Simulation summary

At the DFT (r2SCAN) level, an In atom (neighbours O at 2.01, 2.05, 2.25 and 2.54 Å; nearest metal In at 3.24 Å; 2.13 Å from the defect) with the most spin in its sphere at an O vacancy (charge +1; the missing O was bonded to 2 In and 2 Zn; nearest metals Zn at 2.1 Å, In at 2.1 Å, Zn at 2.2 Å, In at 2.3 Å and Ga at 3.7 Å) in a-InGaZnO (In:Ga:Zn = 5:1:6) (remark: not checked against measurements; a learned potential made the glass; the structure isn't a minimum in HSE06; it may ionize in a larger cell; this method's Ga and In couplings were 30 to 70% too small in two measured radicals; the isotropic part lacks core polarization; this form is never the stable one in HSE06) shows an isotropic ¹¹⁵In hyperfine coupling of 2397 MHz, a principal ¹¹⁵In hyperfine value (smallest in size) of 2338 MHz, a principal ¹¹⁵In hyperfine value (middle in size) of 2343 MHz and a principal ¹¹⁵In hyperfine value (largest in size) of 2510 MHz.